Calculated properties

r2SCAN gives CaCo2Ga (R-3m) a wavelength (dip in reflectance) of 480 nm and a reflectance (dip in reflectance) of 44 %.

r2SCAN predicts that NbNi₄B₂ (No. 65) has a magnetic moment of 0.09 μB per atom.

r2SCAN predicts that IrCuIn4 (P4/mmm) (remark: metallic, and in good metals electrons carry most of the heat) has an electronic thermal conductivity by Wiedemann Franz at 300 K of 71 W/(m K), a bulk over shear modulus of 2.87, a longitudinal sound speed of 3.79 km/s, a transverse sound speed of 1.85 km/s, a mean sound speed of 2.07 km/s, a Debye temperature of 223 K and a minimum lattice thermal conductivity of 0.54 W/(m K).

r2SCAN gives Y₃Au₂Si₄ (No. 12) a bulk modulus of 107 GPa.

r2SCAN gives ScHf₃Sn₂C₂ (No. 156) a states at the Fermi level per eV per atom of its element (Sc 3d) of 0.41, a states at the Fermi level per eV per atom of its element (Hf 5d) of 0.50, a states at the Fermi level per eV per atom of its element (Sn 5s) of 0.022, a states at the Fermi level per eV per atom of its element (Sn 5p) of 0.21 and a states at the Fermi level per eV per atom of its element (C 2p) of 0.057.

r2SCAN gives Rh₂Pt₆Zn (No. 12) a magnetisation of 0.21 T and a spin polarisation at Fermi level of -2 %.

r2SCAN gives VPd₂Pt (No. 139) a calculated band gap with spin-orbit coupling of 0.00 eV.

r²SCAN+rVV10 predicts that La3InSe2 (Immm) has a reflectance (450 nm) of 30 %, a reflectance (550 nm) of 35 %, a reflectance (633 nm) of 42 % and a reflectance (650 nm) of 43 %.